the gas-phase EI fragmentation pathway WOCl4(C2H4) + e⁻ → WOCl3(C2H4) + Cl⁺ + 2e⁻ was studied in r2SCAN-D4//ωB97X-D3(BJ) (remark: not checked against measurements), where its 0 K thermochemical threshold energy equals 15.93 eV. the gas-phase dissociative electron attachment e⁻ + MoCp(OMe)2 → MoCp(OMe)⁻ + OCH3 was studied in ωB97M-V//ωB97X-D3(BJ) (remark: not checked against measurements), where its 0 K thermochemical threshold energy equals 2.86 eV. Within CCSD(T)//ωB97X-D3(BJ), the gas-phase ion-pair process e⁻ + SiOF(OH) → SiOF⁺ + OH⁻ + e⁻ (remark: not checked against measurements) is found to have a 0 K thermochemical threshold energy of 13.60 eV. the gas-phase dissociative ionization e⁻ + InH(OH2) → In(OH2) + H⁺ + 2 e⁻ was studied in CCSD(T)//ωB97X-D3(BJ) (remark: not checked against measurements), where its 0 K thermochemical threshold energy equals 16.20 eV. the gas-phase dissociative ionization e⁻ + Ge(OH)2 → Ge(OH)⁺ + OH + 2 e⁻ was studied in B2GP-PLYP-D3(BJ)//ωB97X-D3(BJ) (remark: not checked against measurements), where its 0 K thermochemical threshold energy equals 11.35 eV. the gas-phase ion-pair formation e⁻ + AlH(OMe) → Al(OMe)⁺ + H⁻ + e⁻ was studied in B2GP-PLYP-D3(BJ)//ωB97X-D3(BJ) (remark: not checked against measurements), where its 0 K thermochemical threshold energy equals 9.52 eV. Within B2GP-PLYP-D3(BJ)//ωB97X-D3(BJ), the gas-phase dissociative ionization e⁻ + BCl(OEt) → BCl⁺ + OEt + 2 e⁻ (remark: not checked against measurements; a structure keeps a stray imaginary mode) is found to have a 0 K thermochemical threshold energy of 13.99 eV. Within ωB97M-V//ωB97X-D3(BJ), the gas-phase dissociative ionization e⁻ + La(tBu)Cl2 → LaCl2 + tBu⁺ + 2 e⁻ (remark: not checked against measurements) is found to have a 0 K thermochemical threshold energy of 9.20 eV. Cl⁻ production by DEA to gas-phase AlCl(OH) with Al(OH) as the neutral fragment was studied in PBE0-D3(BJ)//ωB97X-D3(BJ) (remark: not checked against measurements), where its 0 K thermochemical threshold energy equals -0.42 eV. the gas-phase ion-pair dissociation e⁻ + WOF2 → WF2⁺ + O⁻ + e⁻ was studied in CCSD(T)//ωB97X-D3(BJ) (remark: not checked against measurements), where its 0 K thermochemical threshold energy equals 14.67 eV. the gas-phase dissociative electron attachment e⁻ + AlCl2(NMe3) → AlCl(NMe3) + Cl⁻ was studied in r2SCAN-D4//ωB97X-D3(BJ) (remark: not checked against measurements), where its 0 K thermochemical threshold energy equals 0.51 eV. the gas-phase dissociative electron attachment e⁻ + TaMe → Ta + CH3⁻ was studied in ωB97M-V//ωB97X-D3(BJ) (remark: not checked against measurements; an atom's spin-orbit lowering may be too small), where its 0 K thermochemical threshold energy equals 2.42 eV. the gas-phase EI fragmentation pathway GeCl3(OAc) + e⁻ → GeCl2(OAc) + Cl⁺ + 2e⁻ was studied in PBE0-D3(BJ)//ωB97X-D3(BJ) (remark: not checked against measurements), where its 0 K thermochemical threshold energy equals 16.67 eV. Within B2GP-PLYP-D3(BJ)//ωB97X-D3(BJ), the gas-phase dissociative ionization e⁻ + Zr(NMe2)2(OH) → Zr(NMe2)2 + OH⁺ + 2 e⁻ (remark: not checked against measurements; a ground state's spin is unsure) is found to have a 0 K thermochemical threshold energy of 18.61 eV. the gas-phase dissociative electron attachment e⁻ + RhCp(CO)(OH2) → RhCp(OH2)⁻ (as loosely held pieces) + CO was studied in B2GP-PLYP-D3(BJ)//ωB97X-D3(BJ) (remark: not checked against measurements), where its 0 K thermochemical threshold energy equals 2.08 eV. Within PBE0-D3(BJ)//ωB97X-D3(BJ), the gas-phase ion-pair formation e⁻ + GaCl(NEtMe) → Ga(NEtMe)⁺ + Cl⁻ + e⁻ (remark: not checked against measurements) is found to have a 0 K thermochemical threshold energy of 6.23 eV.